Simulation summary

1. adsorbate-free (1̄11) face of monoclinic-phase ZrO₂, band of the antisymmetric C-H stretch of CH3 bonded to N (the higher in wavenumber of 2 such; one mode per cell) at the reacting site after the step SiMe3(NMe2) → SiMe3* + NMe2*, lateral cell size 1.3 nm²: rev-vdW-DF2 (remark: such values missed their lab check in r2SCAN+rVV10; the product may have lower forms) ω_harm 2981 cm-1
2. the reaction Si3H8* → SiH3SiH2* + SiH3* on Si-terminated tetragonal MoSi2(112) precovered with 1.8 C6H6 per nm², 1.65 nm² cell: RPBE//rev-vdW-DF2 (remark: only an estimate, as no saddle converged; the clean surface's cell may differ in width) coverage-induced shift of the transition-state energy from its clean-surface value, both relative to the gas phase 0.22 eV
3. 4H-SiC in P63mc, F on C's site next to Sc on Si's site, in its lowest form at each charge: HSE (remark: not checked against measurements) min eig(Pij), elastic dipole tensor, q = +1, EF − E_VBM = 0 (positive for expansion) 10.8 eV, intermediate principal value of the elastic dipole tensor (positive = expansive) for charge state +1, Fermi level at the VBM 15.5 eV, most positive principal value of the elastic dipole tensor for charge state +1, Fermi level pinned at the VBM (positive for an expansive defect) 22.8 eV
4. WN in Pm-3m, Br migration by the interstitial mechanism, at rest Br takes a site of N and pushes that atom out: PBEsol on rescaled r²SCAN geometries (remark: not checked against measurements; the lowest interstitial has a host atom off its site, which may take a high barrier to reach; in the undisturbed crystal it would dissolve less, bind to vacancies much more strongly and perhaps move faster; the small cell strains the interstitial, raising its energy; a lower path may have been missed) 3D migration energy barrier Em without zero-point correction 4.42 eV, 3D diffusion barrier with r2SCAN zero-point correction 4.42 eV
5. interstitial C defect in the near-interface region of a SiO₂/4H-SiC(112̄0) stack, in amorphous SiO₂, 4.7 Å from interface 1, coordinated by 2 O and 1 Si in charge state +2 and by 1 O and 2 Si in charge state -2: HISS (remark: one site in one model; includes a wider rearrangement of the stack; the defect moves or rebonds away from this site; not converged with the cell's size; its depth differs with its charge; the same calculation in HSE06 missed its lab check) U_eff (q = 0) 1.65 eV
6. Ir in Fm3̄m, #225, bromine atoms randomly occupying iridium lattice sites, 5.8 defects per 100 lattice sites: r²SCAN on PBEsol geometries electronic density of states at the Fermi energy, N(EF) 0.89 states/(eV atom)
7. a-SiO₂ (4.1 OH/nm²), C atom (in C2H7O3Si; bonded to 3 H and O; one of 2 alike) of the adsorbed product of the step O-Si(OMe)3* + H2O → O-Si(OH)(OMe)2* + MeOH (earlier: Si(OMe)4 binds at O-H and loses OMe as MeOH), coverage = 0.69/nm2: PBEsol ΔSCF on r²SCAN+rVV10 geometries (remark: its lab check passed, but had no case like this; one small patch, and a learned potential made the glass; the surface is metastable, as it has a lower form; the product may have lower forms) C 1s core ionization energy (relative to the vacuum level of the surface with no adsorbate, calibrated using one experimental peak) 292.08 eV
8. amorphous In-Zn oxide (In:Zn = 5:1), O atom (neighbours Zn at 1.90 Å (which has 4 O), In at 2.14 Å (5 O), In at 2.17 Å (6 O), In at 2.48 Å (7 O); 3.91 Å from the defect) at an O vacancy holding one H (charge -1; as H on metal; the missing O was bonded to 3 In; nearest metals In at 1.9 Å, In at 2.0 Å, In at 3.4 Å, In at 3.5 Å and Zn at 3.5 Å): LAK on r²SCAN geometries (remark: such values missed their lab check; a learned potential made the glass; it may ionize in a larger cell; metals trap two of the electrons, and in HSE06 such forms are almost never as stable as charge +1) NQCC C_Q for ¹⁷O 2.57 MHz, asymmetry parameter η of the electric field gradient tensor 0.28
9. wurtzite GaN, As-for-N substitution paired with a Be-for-Ga substitution (As_N–Be_Ga), charge 0, Cs symmetry, local vibrational mode: the highest of 2, in a phonon gap: RPBE at r²SCAN's lattice (remark: its lab check passed, but had no case like this) harmonic vibrational wavenumber 413 cm-1
10. amorphous In-Zn oxide (In:Zn = 1:1), O atom (of those within 4 Å) whose 1s level changes most at an O vacancy holding one H (charge -1; with two electrons trapped on metals): HSE06 on r²SCAN geometries (remark: such values missed their lab check; a learned potential made the glass; most sites may ionize in a larger cell; some sites aren't minima in HSE06; most sites are probably less stable than at charge +1) mean magnitude of the ¹⁷O quadrupolar coupling constant C_Q over 18 sites 3.17 MHz, 18-site minimum of the magnitude of C_Q = eQV_zz/h for O-17 2.00 MHz, upper end of the range of ¹⁷O C_Q magnitudes across 18 sites 5.14 MHz, spread (1 s.d.) in the absolute value of the nuclear quadrupole coupling constant C_Q of ¹⁷O among 18 sites 0.81 MHz, average magnitude of C_Q = e²qQ/h for ¹⁷O over the 8 sites with a bonding environment of 2 In and 2 Zn 3.02 MHz, average magnitude of C_Q = e²qQ/h for ¹⁷O over the 3 sites with a bonding environment of 3 In and 1 Zn 2.82 MHz
11. zinc-blende AsGa, B-for-Ga substitution paired with a Ga-site vacancy (B_Ga–V_Ga), charge 0, spin 3/2, about Cs symmetry, nucleus: As with 3 Ga at 2.46 Å, 3.89 Å from the atom with the most spin, mean of 2 alike: DD-PBE0 on HSE06 geometries (remark: the ground state is unsure) eQV_zz/h at the ⁷⁵As nucleus 33.1 MHz, Voronoi spin population of the atom 0.309 electrons
12. germanium-doped Zn₂SnO₄ (P₄₁₂₂) with Ge substituting on 3.12% of Zn sites (7.7×10²⁰ cm⁻³), neutral dopants in a periodic supercell, site with 6 O neighbours, lattice fixed at the undoped host's r2SCAN values, site symmetry 2: r²SCAN (remark: the same calculation in HSE06 missed its lab check; another form is close in energy, and other methods may prefer it) relative change in optical effective mass due to spin-orbit coupling for the undoped host with rigid bands at the same electron density 0.0 %
13. a free-standing (101) film of 6 cation layers cut from tetragonal (P42/nmc) Hf0.5Zr0.5O2, indexed on a 3.6 × 3.6 × 5.2 Å cell, Hf and Zr in alternate planes, with 2 H2O taken up on each face, doped with 2 La for Hf and 1 O vacancy per 45 Å² cell, dopants in the second cation layer at the face with the higher vacuum level before doping: r²SCAN on r²SCAN+rVV10 geometries (remark: not checked against measurements) solution energy (hexagonal La₂O₃ consumed, monoclinic HfO₂ formed) -0.183 eV per La
14. β-Ga2O3 in C2/m, Fe on Ga's site, charge -1, spin 2, on the Ga site with 6 O at a mean 2.00 Å, about Cs symmetry, nucleus: Ga with 6 O at 1.89 to 2.11 Å, 3.04 Å from the atom with the most spin, mean of 2 alike: r²SCAN on HSE06 geometries ⁶⁹Ga quadrupolar coupling constant CQ -7.19 MHz, Voronoi spin population of the atom -0.004 electrons
15. 2H-MoSe₂ (space group P63/mmc) with Br replacing 1% of the Se atoms (3.2×10²⁰ cm⁻³), layered bulk crystal, periodic neutral dopants, pristine r2SCAN+rVV10 cell, no SOC: r²SCAN on r²SCAN+rVV10 geometries (remark: not checked against measurements) height of the Fermi level above the conduction band bottom for rigid-band doping of the pure crystal to the same free-electron density 0.083 eV, density of states at the Fermi energy for a rigid-band model of the pristine host with equal electron density 6.1e+21 per eV per cm³
16. SiH(NMe2)3 adsorbed on bare monoclinic HfO2(001), coverage 0.95 × 10¹⁴ cm⁻², molecular state: HSE06-D3//r²SCAN+rVV10 (remark: not checked against measurements; the surface is metastable, as it has a lower form; at best metastable, as a reacted form is lower in r2SCAN+rVV10; a bond of the surface opens) adsorption energy (negative if bound) -2.61 eV